amorphous indium gallium zinc oxide with an atomic ratio of In:Ga:Zn = 1:1:4, O atom (bonded to 2 In and 2 Zn; 2.50 Å from the defect) at an O vacancy (charge 0; the missing O was bonded to 2 In and 2 Zn; nearest metals In at 1.5 Å, Zn at 1.8 Å, Zn at 2.2 Å, Ga at 3.0 Å and In at 3.1 Å); HSE06 on r2SCAN geometries (remark: such values missed their lab check; a learned potential made the glass); nuclear quadrupole coupling constant C_Q of ¹⁷O -2.87 MHz
amorphous Ga-Zn oxide (Ga:Zn = 1:2), O atom (bonded to 1 Ga and 2 Zn; 2.83 Å from the defect) at interstitial H (charge -1; as H on metal; nearest metals Zn at 1.7 Å, Ga at 1.7 Å, Ga at 2.7 Å, Zn at 2.8 Å and Zn at 3.1 Å); HSE06 on r2SCAN geometries (remark: such values missed their lab check; a learned potential made the glass; usually not the lowest form at this charge); nuclear quadrupole coupling constant C_Q of ¹⁷O 4.19 MHz
Ga-Zn-O in the amorphous phase (Ga:Zn at. ratio 1:1), O atom (bonded to 1 Ga and 2 Zn; 3.60 Å from the defect) at an O vacancy holding two H (charge +2; as one H on metal and a hydroxyl; the missing O was bonded to 2 Ga and 1 Zn; nearest metals Zn at 1.7 Å, Ga at 1.8 Å, Ga at 3.0 Å, Ga at 3.1 Å and Ga at 3.6 Å); LAK on r2SCAN geometries (remark: such values missed their lab check; a learned potential made the glass; includes a lasting rearrangement of the glass); nuclear quadrupole coupling constant C_Q of ¹⁷O 4.21 MHz
amorphous indium gallium zinc oxide with an atomic ratio of In:Ga:Zn = 1:1:2, O atom (bonded to 2 In and 1 Zn; to 3 In without the defect; 2.96 Å from the defect) at interstitial H (charge -1; as H on metal; nearest metals Zn at 1.6 Å, Ga at 1.8 Å, Zn at 2.9 Å, Ga at 3.0 Å and Ga at 3.3 Å); r2SCAN meta-GGA (remark: such values missed their lab check; a learned potential made the glass; usually not the lowest form at this charge; includes a lasting rearrangement of the glass); nuclear quadrupole coupling constant C_Q of ¹⁷O 5.05 MHz; quadrupolar asymmetry parameter ηQ 0.67
amorphous indium gallium zinc oxide with an atomic ratio of In:Ga:Zn = 3:2:1, O atom (bonded to 3 In and 1 Ga; to 2 In and 1 Ga without the defect; 2.51 Å from the defect) at an O vacancy with one H 6.8 Å away (charge +1; as H on metal; the missing O was bonded to 2 In, 1 Ga and 1 Zn; the metals nearest to the vacant site are Zn at 1.9 Å, In at 1.9 Å, Ga at 2.3 Å, In at 2.5 Å and In at 3.4 Å); LAK on r2SCAN geometries (remark: such values missed their lab check; a learned potential made the glass; includes a lasting rearrangement of the glass); nuclear quadrupole coupling constant C_Q of ¹⁷O 0.97 MHz
amorphous In-Ga-Zn oxide (In:Ga:Zn = 2:1:3), O atom (bonded to 1 In and 3 Zn; 3.31 Å from the defect) at interstitial H (charge +1; as a hydroxyl; nearest metals Ga at 2.4 Å, In at 2.5 Å, Zn at 2.6 Å, Zn at 2.7 Å and In at 3.2 Å); r2SCAN meta-GGA (remark: such values missed their lab check; a learned potential made the glass; includes a lasting rearrangement of the glass); nuclear quadrupole coupling constant C_Q of ¹⁷O -1.95 MHz; quadrupolar asymmetry parameter ηQ 0.25
low-density a-InGaZnO₄ (ρ = 5.53 g/cm³), O atom (bonded to 1 Ga and 2 Zn; 3.44 Å from the defect) at two interstitial H from a split H2 (charge 0; as one H on metal and a hydroxyl; the metals nearest to either H are Zn at 1.7 Å, Zn at 1.7 Å, Zn at 2.3 Å, Ga at 2.4 Å and Ga at 2.6 Å); r2SCAN meta-GGA (remark: such values missed their lab check; a learned potential made the glass); nuclear quadrupole coupling constant C_Q of ¹⁷O 5.50 MHz; quadrupolar asymmetry parameter ηQ 0.37
amorphous indium gallium zinc oxide with an atomic ratio of In:Ga:Zn = 2:1:1, O atom (bonded to 2 In, 1 Ga and 1 Zn; 2.87 Å from the defect) at an O vacancy holding one H (charge -1; as H on metal; the missing O was bonded to 3 In and 1 Zn; nearest metals In at 1.8 Å, In at 2.1 Å, Zn at 2.2 Å, In at 2.3 Å and Ga at 3.2 Å); r2SCAN meta-GGA (remark: such values missed their lab check; a learned potential made the glass; it may ionize in a larger cell; metals trap two of the electrons, and in HSE06 such forms are almost never as stable as charge +1); nuclear quadrupole coupling constant C_Q of ¹⁷O -3.50 MHz; quadrupolar asymmetry parameter ηQ 0.66